[r2SCAN] tetragonal Al₂LiNaTe₄ [I4̄, no. 82]: volumetric mass density = 3.81 g/cm3, energy above the convex hull of competing phases = 15 meV/atom, cohesion energy = 3.20 eV/atom
[r2SCAN] monoclinic V₅Nb₅K₆O₂₈ [Cm, no. 8]: calculated bandgap energy = 2.8 eV